First-principles data

Compound	Symmetry	Functional	Calculated E$_{g}$^dir [eV]
RbBaBiTeO6	F-43m	HSE06	3.89